Simulation summary

Calculations on CoNiF₄ (Cmmm) with PET-OMat-S (machine-learned potential) yield a G_H of 40.31 GPa, a Young's modulus E in the Hill approximation of 107.2 GPa, a Poisson's ratio from the Hill-averaged bulk and shear moduli of 0.329, an isotropic aggregate V_P of 5.907 km/s, a transverse acoustic velocity v_T in polycrystalline form of 2.980 km/s and an elastic-constant Debye temperature T_D of 436.9 K.